Simulation summary

CdPbGeO4 [Pmc2_1], biaxially strained by +0.8% in the (100) plane
functional: GGA-PBEsol
remark: without LO-TO splitting
highest optical phonon frequency at Γ: 496 cm-1

Ti3Ru [Immm], biaxially strained by +2% in the (001) plane
functional: PET-MAD-S 1.6 (machine-learned potential)
remark: without LO-TO splitting
highest optical phonon frequency at Γ: 276 cm-1

ZnPbSn2P3Sb [P1], biaxially strained by -1% in the (100) plane
functional: GAM
remark: without LO-TO splitting
highest optical phonon frequency at Γ: 322 cm-1

CdBe2S2Se [Imm2]
functional: PET-OMat-S (machine-learned potential)
remark: without LO-TO splitting
highest optical phonon frequency at Γ: 550 cm-1